{"compound": "β-CsSnBr3", "method": "r²SCAN+rVV10", "theoretical density [g/cm³]": 4.29, "cohesive energy [eV atom⁻¹]": 3.09}
{"compound": "KP2N3F2", "space_group": "P31m", "method": "r2SCAN meta-GGA", "theoretical density [g/cm³]": 2.77, "formation energy with respect to competing phases [meV atom⁻¹]": -26, "cohesive energy [eV atom⁻¹]": 4.48}
{"compound": "Sc3Ni2As3", "space_group": "Imm2", "method": "r²SCAN+rVV10", "theoretical density [g/cm³]": 5.72, "formation energy with respect to competing phases [meV atom⁻¹]": 25, "cohesive energy [eV atom⁻¹]": 5.17, "DOS at the Fermi level [per eV per atom]": 0.11}
{"compound": "BeCH4Cl2", "space_group": "Ama2", "method": "r²SCAN+D3", "theoretical density [g/cm³]": 1.42, "formation energy with respect to competing phases [meV atom⁻¹]": 10}
{"compound": "YScS3", "space_group": "Pnma", "method": "r2SCAN meta-GGA", "theoretical density [g/cm³]": 3.59, "formation energy with respect to competing phases [meV atom⁻¹]": 11, "cohesive energy [eV atom⁻¹]": 5.70, "expt.": "YScS3 (orthorhombic, Pna21): density 3.63 g/cm³ (single crystal, X-ray density)"}
{"compound": "KCuTe", "space_group": "P63/mmc", "method": "r2SCAN meta-GGA", "theoretical density [g/cm³]": 4.45, "formation energy with respect to competing phases [meV atom⁻¹]": -4, "cohesive energy [eV atom⁻¹]": 3.04}
{"compound": "Li2BiCuCl6", "space_group": "R3", "method": "r²SCAN+rVV10", "theoretical density [g/cm³]": 3.79, "formation energy with respect to competing phases [meV atom⁻¹]": 26, "cohesive energy [eV atom⁻¹]": 3.22}
{"compound": "K2TiS3", "space_group": "C2/c", "method": "r²SCAN+rVV10", "theoretical density [g/cm³]": 2.37, "formation energy with respect to competing phases [meV atom⁻¹]": -37, "cohesive energy [eV atom⁻¹]": 4.27}
{"compound": "Th2PNF2", "space_group": "P4/nmm", "method": "r2SCAN meta-GGA", "theoretical density [g/cm³]": 8.65, "formation energy with respect to competing phases [meV atom⁻¹]": 49, "cohesive energy [eV atom⁻¹]": 6.55}
{"compound": "Rb2NbO3F", "space_group": "I4mm", "method": "r2SCAN meta-GGA", "theoretical density [g/cm³]": 4.74, "formation energy with respect to competing phases [meV atom⁻¹]": -5, "cohesive energy [eV atom⁻¹]": 5.26}
{"compound": "K2(BF4)F", "space_group": "P2_1/c", "method": "r²SCAN+rVV10", "theoretical density [g/cm³]": 2.69, "formation energy with respect to competing phases [meV atom⁻¹]": 23, "cohesive energy [eV atom⁻¹]": 4.76}
{"compound": "TlVO3", "space_group": "Pbcm", "method": "r2SCAN meta-GGA", "theoretical density [g/cm³]": 6.05, "formation energy with respect to competing phases [meV atom⁻¹]": 2, "cohesive energy [eV atom⁻¹]": 5.16, "expt.": "density 6.09 g/cm³ (290 K)"}
{"compound": "Hg2SCN", "space_group": "P-1", "method": "r²SCAN+D4", "theoretical density [g/cm³]": 7.01, "formation energy with respect to competing phases [meV atom⁻¹]": 326}
{"compound": "Zn2P2Se6", "space_group": "R-3", "method": "vdW-DF3-opt2", "theoretical density [g/cm³]": 4.90, "formation energy with respect to competing phases [meV atom⁻¹]": 14}
{"compound": "SrRhH3", "space_group": "Pm-3m", "method": "DFT (PBEsol)", "theoretical density [g/cm³]": 6.19, "DOS at the Fermi level [per eV per atom]": 0.18}
{"compound": "YAl3O6", "space_group": "C2/m", "method": "r2SCAN meta-GGA", "theoretical density [g/cm³]": 4.04, "formation energy with respect to competing phases [meV atom⁻¹]": 90, "cohesive energy [eV atom⁻¹]": 6.59}